Q: What does HSEsol give for Gd₂Co₂B₃C (P1) (at 1.5 GPa)?
A: The density of states within about 0.2 eV of the Fermi level is 0.270 states/eV per atom, the spin polarisation near the Fermi level is 6.44 % and the largest spin moment on one atom is 7.024 μB.

Task: estimate the DFT-r2SCAN result for BaTiP2 (P4/nmm).
Answer: density of states within about 0.2 eV of the Fermi level 0.087 states/eV per atom

Task: estimate the N12 result for LaSb (lanthanum antimonide) (P4/mmm) (remark: doubtful).
Answer: density of states within about 0.2 eV of the Fermi level 0.605 states/eV per atom and mean Fermi velocity 3.681 10⁵ m/s

Q: What does SOGGA give for AgZn5Ga4 (R-3m)?
A: The density of states within about 0.2 eV of the Fermi level is 0.284 states/eV per atom.

Task: estimate the DFT (LDA) result for ordered Sn₀.₄Ge₀.₃Si₀.₃ (Imm2) (-3% biaxial strain in the (001) plane).
Answer: density of states within about 0.2 eV of the Fermi level 0.071 states/eV per atom, energy relative to the unstrained cell 17.41 meV/atom and mean in-plane stress, positive in tension -3.720 GPa

Q: What does DFT-r2SCAN give for MnFe₅PtCo (Amm2) (at 7.5 GPa)?
A: The density of states within about 0.2 eV of the Fermi level is 0.399 states/eV per atom, the spin polarisation near the Fermi level is -15.79 % and the largest spin moment on one atom is 3.151 μB.

Q: What does DFT-r2SCAN give for Cs₂CrBr₆ (Fm-3m) (+3% uniaxial strain along [110], other dimensions held)?
A: The density of states within about 0.2 eV of the Fermi level is 1.674 states/eV per atom, the spin polarisation near the Fermi level is 50.26 %, the largest spin moment on one atom is 2.909 μB, the energy relative to the unstrained cell is 1.364 meV/atom and the uniaxial stress, positive in tension is 0.475 GPa.

Task: estimate the HSEsol result for Sb (antimony) (Im-3m) (at 1 GPa).
Answer: density of states within about 0.2 eV of the Fermi level 0.509 states/eV per atom and mean Fermi velocity 17.09 10⁵ m/s

Q: What does optPBE-vdW give for Y₃Zn₂In₃ (P-62m)?
A: The density of states within about 0.2 eV of the Fermi level is 0.616 states/eV per atom.

Q: What does HSEsol give for ordered In₀.₅Ga₀.₅As₀.₅Sb₀.₅ (Pmmn) (remark: doubtful)?
A: The density of states within about 0.2 eV of the Fermi level is 0.288 states/eV per atom.

Task: estimate the WC result for Zr2Nb2B3 (C2/m) (on the lattice of Zr2Nb2C3).
Answer: density of states within about 0.2 eV of the Fermi level 0.592 states/eV per atom

Q: What does DFT-r2SCAN give for bismuth-IV (+4.5% uniaxial strain along [001], other dimensions held) (remark: doubtful)?
A: The density of states within about 0.2 eV of the Fermi level is 0.577 states/eV per atom.

Task: estimate the DFT (LDA) result for Hf₂TiS₂Se₄ (P3m1).
Answer: density of states within about 0.2 eV of the Fermi level 0.155 states/eV per atom

Q: What does r2SCAN-L give for CoNiAl₂ (Pmma)?
A: The density of states within about 0.2 eV of the Fermi level is 0.573 states/eV per atom.

Q: What does WC give for inverse Heusler Fe₂CoGe (-1% biaxial strain in the (110) plane)?
A: The density of states within about 0.2 eV of the Fermi level is 0.443 states/eV per atom, the mean Fermi velocity is 3.976 10⁵ m/s, the spin polarisation near the Fermi level is 37.80 % and the largest spin moment on one atom is 2.616 μB.

Task: estimate the WC result for Pd₇Cu₂ (C2/m).
Answer: density of states within about 0.2 eV of the Fermi level 1.306 states/eV per atom

Task: estimate the HISS result for B2 CoGa (Pm-3m) (+2.4% uniaxial strain along [001]).
Answer: density of states within about 0.2 eV of the Fermi level 0.289 states/eV per atom and mean Fermi velocity 3.322 10⁵ m/s

Task: estimate the DFT-PBEsol result for CoPtNi₂Si₄ (I4mm) (+1.2% biaxial strain in the (001) plane).
Answer: density of states within about 0.2 eV of the Fermi level 0.353 states/eV per atom, energy relative to the unstrained cell 3.023 meV/atom and mean in-plane stress, positive in tension 3.156 GPa

Task: estimate the SCAN result for Cu₃AsS₄ (P-43m).
Answer: density of states within about 0.2 eV of the Fermi level 0.284 states/eV per atom

Task: estimate the vdW-DF-C09 result for Zr5Te4 (I4/m).
Answer: density of states within about 0.2 eV of the Fermi level 0.627 states/eV per atom

Q: What does rev-vdW-DF2 give for Sn₃Se₄Te₂ (P-6m2) (remark: doubtful)?
A: The density of states within about 0.2 eV of the Fermi level is 0.396 states/eV per atom.

Task: estimate the DFT-HSE06 result for WIr2 (C2/m).
Answer: density of states within about 0.2 eV of the Fermi level 0.640 states/eV per atom

Task: estimate the DFT-HSE06 result for Nb₄AlC₂ (R-3m).
Answer: density of states within about 0.2 eV of the Fermi level 0.406 states/eV per atom

Task: estimate the DFT-r2SCAN result for Cr₂Mo₅ (C2/m).
Answer: density of states within about 0.2 eV of the Fermi level 0.615 states/eV per atom, shear modulus (Hill average) 117.6 GPa, Young's modulus (Hill average) 307.9 GPa, Poisson's ratio (Hill average) 0.308, longitudinal speed of sound in a polycrystal 6.668 km/s and transverse speed of sound in a polycrystal 3.509 km/s

Task: estimate the DFT-HSE06 result for TiPdSi (P6₃mc).
Answer: density of states within about 0.2 eV of the Fermi level 0.274 states/eV per atom, shear modulus (Hill average) 73.78 GPa, Young's modulus (Hill average) 192.5 GPa, energy relative to the Pnma structure 126.9 meV/atom, Poisson's ratio (Hill average) 0.305 and longitudinal speed of sound in a polycrystal 6.256 km/s

Task: estimate the mBEEF result for TaPt7 (I4/mmm) (remark: doubtful).
Answer: density of states within about 0.2 eV of the Fermi level 0.806 states/eV per atom

Q: What does WC give for TaNbNi (P4/nmm) (on the lattice of TaNbPd)?
A: The density of states within about 0.2 eV of the Fermi level is 0.978 states/eV per atom.

Q: What does DFT-PBEsol give for La₂PtP₂ (P6₃/mmc)?
A: The density of states within about 0.2 eV of the Fermi level is 0.331 states/eV per atom.

Q: What does DFT-r2SCAN give for Ce₂O₃ (cerium sesquioxide) (P-3m1) (-4.5% biaxial strain in the (11-20) plane)?
A: The density of states within about 0.2 eV of the Fermi level is 1.256 states/eV per atom, the spin polarisation near the Fermi level is 99.67 % and the largest spin moment on one atom is 0.926 μB.

Task: estimate the SCAN result for ScAuGa (P-6m2).
Answer: density of states within about 0.2 eV of the Fermi level 0.495 states/eV per atom and mean Fermi velocity 5.403 10⁵ m/s

Q: What does DFT-r2SCAN give for Sc₅BiSe₄ (Immm) (+0.5% biaxial strain in the (001) plane)?
A: The density of states within about 0.2 eV of the Fermi level is 0.563 states/eV per atom, the energy relative to the unstrained cell is 0.508 meV/atom and the mean in-plane stress, positive in tension is 0.719 GPa.

Q: What does DFT-PBEsol give for NiCu₂ (C2/m) (at 16 GPa)?
A: The density of states within about 0.2 eV of the Fermi level is 0.656 states/eV per atom.